compound; system; theory; remark; result
amorphous In-Ga-O with In:Ga = 2:1; "O atom (bonded to 1 In and 2 Ga; 2.37 Å from the defect) at an O vacancy (charge +2; the missing O was bonded to 1 In and 2 Ga; nearest metals Ga at 2.1 Å, Ga at 2.2 Å, In at 2.3 Å, Ga at 3.2 Å and In at 3.5 Å)"; r2SCAN; "not checked against measurements; a learned potential made the glass; without the cell's charged background, about 0.2 eV higher per unit of positive charge; with the core hole its sign may differ"; "O 1s XPS binding energy shift (initial-state approximation) referenced to the mean of all O sites in the defect-free film 0.84 eV; initial-state O 1s core-level binding energy shift relative to the same atom in the defect-free structure 0.57 eV"
amorphous Ga-Zn-O with Ga:Zn = 5:1; O atom (neighbours Ga at 1.86 Å (which has 4 O), Ga at 1.90 Å (5 O), Ga at 1.99 Å (5 O)), melt-quench model no. 5, without defects; r2SCAN; "not checked against measurements; a learned potential made the glass"; O 1s XPS binding energy shift (initial-state approximation) referenced to the mean of all O sites in the defect-free film 0.31 eV
amorphous Ga-Zn-O with Ga:Zn = 1:5; "O atom (bonded to 1 Ga and 3 Zn; to 1 Ga and 2 Zn without the defect; 2.70 Å from the defect) at interstitial H (charge -1; as H on metal; nearest metals Zn at 1.7 Å, Zn at 2.0 Å, Zn at 2.4 Å, Zn at 2.5 Å and Zn at 2.9 Å)"; r2SCAN; "not checked against measurements; a learned potential made the glass; usually not the lowest form at this charge; without the cell's charged background, about 0.2 eV higher per unit of positive charge; with the core hole its sign may differ"; "O 1s XPS binding energy shift (initial-state approximation) referenced to the mean of all O sites in the defect-free film 0.08 eV; initial-state O 1s core-level binding energy shift relative to the same atom in the defect-free structure 0.11 eV"
amorphous Ga2O3; "O atom (bonded to 3 Ga; 2.59 Å from the defect) at interstitial H (charge -1; as a hydroxyl; nearest metals Ga at 2.4 Å, Ga at 2.6 Å, Ga at 2.8 Å, Ga at 2.8 Å and Ga at 2.9 Å)"; r2SCAN; "not checked against measurements; a learned potential made the glass; metals trap two of the electrons; without the cell's charged background, about 0.2 eV higher per unit of positive charge; with the core hole its sign may differ"; "O 1s XPS binding energy shift (initial-state approximation) referenced to the mean of all O sites in the defect-free film -0.24 eV; initial-state O 1s core-level binding energy shift relative to the same atom in the defect-free structure -0.22 eV"
amorphous In-Ga-Zn-O (In:Ga:Zn = 4:1:1); "O atom (bonded to 3 In; to 3 In and 1 Ga without the defect; 2.73 Å from the defect) at an O vacancy holding one H (charge -1; as H on metal; the missing O was bonded to 1 In and 2 Ga; nearest metals Ga at 1.6 Å, In at 1.7 Å, Ga at 2.1 Å, In at 3.5 Å and In at 3.6 Å)"; r2SCAN; "not checked against measurements; a learned potential made the glass; it may ionize in a larger cell; metals trap two of the electrons, and in HSE06 such forms are almost never as stable as charge +1; without the cell's charged background, about 0.2 eV higher per unit of positive charge; with the core hole its sign may differ"; "O 1s XPS binding energy shift (initial-state approximation) referenced to the mean of all O sites in the defect-free film -0.44 eV; initial-state O 1s core-level binding energy shift relative to the same atom in the defect-free structure -0.19 eV"
amorphous Ga-Zn-O with Ga:Zn = 1:1; "O atom (bonded to 2 Ga and 1 Zn; 2.69 Å from the defect) at an O vacancy holding two H (charge 0; as two H on metals; the missing O was bonded to 2 Ga and 1 Zn; nearest metals Ga at 1.8 Å, Ga at 2.1 Å, Zn at 2.1 Å, Ga at 3.5 Å and Zn at 3.7 Å)"; r2SCAN; "not checked against measurements; a learned potential made the glass; with the core hole its sign may differ"; "O 1s XPS binding energy shift (initial-state approximation) referenced to the mean of all O sites in the defect-free film 0.08 eV; initial-state O 1s core-level binding energy shift relative to the same atom in the defect-free structure -0.11 eV"
amorphous In-Zn-O with In:Zn = 2:1; "O atom (bonded to 3 In and 1 Zn; to 2 In and 1 Zn without the defect; 3.04 Å from the defect) at an O vacancy (charge +2; the missing O was bonded to 3 In; nearest metals In at 2.1 Å, In at 2.5 Å, In at 2.8 Å, Zn at 3.0 Å and Zn at 3.3 Å)"; r2SCAN; "not checked against measurements; a learned potential made the glass; includes a lasting rearrangement of the glass; without the cell's charged background, about 0.2 eV higher per unit of positive charge; with the core hole its sign may differ"; "O 1s XPS binding energy shift (initial-state approximation) referenced to the mean of all O sites in the defect-free film 0.36 eV; initial-state O 1s core-level binding energy shift relative to the same atom in the defect-free structure 0.45 eV"
amorphous In-Ga-Zn-O (In:Ga:Zn = 5:1:6); "O atom (neighbours Zn at 2.02 Å (which has 4 O), Ga at 2.07 Å (5 O), Zn at 2.10 Å (4 O), In at 2.21 Å (5 O); 3.83 Å from the defect) at an O vacancy (charge +2; the missing O was bonded to 4 Zn; nearest metals Zn at 2.0 Å, Zn at 2.1 Å, Zn at 2.1 Å, Zn at 2.3 Å and Ga at 3.3 Å)"; r2SCAN; "not checked against measurements; a learned potential made the glass; without the cell's charged background, about 0.2 eV higher per unit of positive charge; with the core hole its sign may differ"; "O 1s XPS binding energy shift (initial-state approximation) referenced to the mean of all O sites in the defect-free film 0.32 eV; initial-state O 1s core-level binding energy shift relative to the same atom in the defect-free structure -0.57 eV"
amorphous Ga-Zn oxide (Ga:Zn = 1:2); "O atom (bonded to 3 Zn; 3.15 Å from the defect) at interstitial H (charge -1; as H on metal; nearest metals Zn at 1.7 Å, Zn at 1.7 Å, Zn at 2.6 Å, Ga at 2.7 Å and Zn at 2.7 Å)"; r2SCAN; "not checked against measurements; a learned potential made the glass; usually not the lowest form at this charge; without the cell's charged background, about 0.2 eV higher per unit of positive charge; with the core hole its sign may differ"; "O 1s XPS binding energy shift (initial-state approximation) referenced to the mean of all O sites in the defect-free film -0.42 eV; initial-state O 1s core-level binding energy shift relative to the same atom in the defect-free structure -0.16 eV"
amorphous In-Ga-O with In:Ga = 3:1; "O atom (bonded to 3 In and 1 Ga; 3.71 Å from the defect) (the lower in shift of 2 such) at interstitial H (charge -1; as a hydroxyl; nearest metals Ga at 2.3 Å, In at 2.6 Å, In at 2.8 Å, Ga at 3.0 Å and In at 3.3 Å)"; r2SCAN; "not checked against measurements; a learned potential made the glass; the structure isn't a minimum in HSE06; it may ionize in a larger cell; metals trap two of the electrons, and in HSE06 such forms are almost never as stable as charge +1; includes a lasting rearrangement of the glass; without the cell's charged background, about 0.2 eV higher per unit of positive charge; with the core hole its sign may differ"; "O 1s XPS binding energy shift (initial-state approximation) referenced to the mean of all O sites in the defect-free film 0.23 eV; initial-state O 1s core-level binding energy shift relative to the same atom in the defect-free structure 0.01 eV"
amorphous In-Ga-O with In:Ga = 1:2; "O atom (bonded to 1 In and 2 Ga; 2.66 Å from the defect) at an O vacancy (charge +2; the missing O was bonded to 3 Ga; nearest metals Ga at 2.1 Å, Ga at 2.4 Å, Ga at 2.5 Å, In at 3.2 Å and Ga at 3.3 Å)"; r2SCAN; "not checked against measurements; a learned potential made the glass; without the cell's charged background, about 0.2 eV higher per unit of positive charge; with the core hole its sign may differ"; "O 1s XPS binding energy shift (initial-state approximation) referenced to the mean of all O sites in the defect-free film 0.10 eV; initial-state O 1s core-level binding energy shift relative to the same atom in the defect-free structure -0.10 eV"
amorphous In-Ga-Zn-O (In:Ga:Zn = 3:2:1); "O atom (bonded to 1 In, 1 Ga and 1 Zn; 3.31 Å from the defect) at interstitial H (charge -1; as H on metal; nearest metals Zn at 1.7 Å, In at 2.0 Å, Ga at 3.0 Å, In at 3.3 Å and Zn at 3.4 Å)"; r2SCAN; "not checked against measurements; a learned potential made the glass; usually not the lowest form at this charge; includes a lasting rearrangement of the glass; without the cell's charged background, about 0.2 eV higher per unit of positive charge; with the core hole its sign may differ"; "O 1s XPS binding energy shift (initial-state approximation) referenced to the mean of all O sites in the defect-free film -0.24 eV; initial-state O 1s core-level binding energy shift relative to the same atom in the defect-free structure -0.07 eV"
amorphous In-Zn oxide (In:Zn = 5:1); O atom (neighbours In at 2.08 Å (which has 6 O), In at 2.17 Å (6 O), In at 2.28 Å (5 O), In at 2.29 Å (6 O)), defect-free, quenched sample 7; r2SCAN; "not checked against measurements; a learned potential made the glass"; O 1s XPS binding energy shift (initial-state approximation) referenced to the mean of all O sites in the defect-free film 0.18 eV
amorphous In-Ga-Zn-O (In:Ga:Zn = 3:1:2); "O atom (bonded to 1 In, 1 Ga and 2 Zn; 3.32 Å from the defect) at an O vacancy holding one H (charge +1; as H on metal; the missing O was bonded to 1 In and 2 Zn; nearest metals Zn at 1.9 Å, Zn at 2.0 Å, In at 2.1 Å, In at 3.3 Å and Ga at 3.4 Å)"; r2SCAN; "not checked against measurements; a learned potential made the glass; without the cell's charged background, about 0.2 eV higher per unit of positive charge; with the core hole its sign may differ"; "O 1s XPS binding energy shift (initial-state approximation) referenced to the mean of all O sites in the defect-free film 0.57 eV; initial-state O 1s core-level binding energy shift relative to the same atom in the defect-free structure 0.14 eV"
amorphous In-Ga-Zn-O (In:Ga:Zn = 4:2:3); "O atom (bonded to 3 In; 3.51 Å from the defect) at an O vacancy holding one H (charge -1; as H on metal; the missing O was bonded to 3 In and 1 Zn; nearest metals In at 2.0 Å, In at 2.0 Å, Zn at 2.3 Å, In at 2.7 Å and Zn at 3.2 Å)"; r2SCAN; "not checked against measurements; a learned potential made the glass; it may ionize in a larger cell; metals trap two of the electrons, and in HSE06 such forms are almost never as stable as charge +1; without the cell's charged background, about 0.2 eV higher per unit of positive charge; with the core hole its sign may differ"; "O 1s XPS binding energy shift (initial-state approximation) referenced to the mean of all O sites in the defect-free film -0.49 eV; initial-state O 1s core-level binding energy shift relative to the same atom in the defect-free structure -0.04 eV"
amorphous In-Ga-Zn-O (In:Ga:Zn = 2:1:3); "O atom (bonded to 2 In, 1 Ga and 1 Zn; 3.84 Å from the defect) at interstitial H (charge +1; as a hydroxyl; nearest metals Zn at 2.4 Å, Ga at 2.4 Å, In at 2.4 Å, Zn at 2.6 Å and In at 2.7 Å)"; r2SCAN; "not checked against measurements; a learned potential made the glass; includes a lasting rearrangement of the glass; without the cell's charged background, about 0.2 eV higher per unit of positive charge; with the core hole its sign may differ"; "O 1s XPS binding energy shift (initial-state approximation) referenced to the mean of all O sites in the defect-free film 0.27 eV; initial-state O 1s core-level binding energy shift relative to the same atom in the defect-free structure 0.19 eV"